DFT results

| Crystal | Space group | Case | Functional | Remark | Energy relative to the unstrained cell [meV/atom] |
|---|---|---|---|---|---|
| ordered In₀.₅Al₀.₅ScO₃ | R3, rhombohedral | (0001)-plane biaxial strain: +1% | HSE | doubtful: it includes the strain energy of another functional's geometry | -3.458 |